First-principles data

When Al–Cl bond cleavage in surface-bound Al(N(CH$_{3}$)$_{2}$)2Cl, giving adsorbed Al(N(CH$_{3}$)$_{2}$)2 and adsorbed Cl, on Al-terminated D023 ZrAl$_{3}$(110) is calculated with rev-vdW-DF2, the breaking Al-Cl bond distance at the TS is 3.02 Å, the imaginary frequency of the transition state (magnitude, rigid slab) is 83 1/cm, the total net Bader charge of the adsorbed species in the TS geometry is -1.46 e and the ZPE correction to E$_{a}$,fwd is -0.03 eV.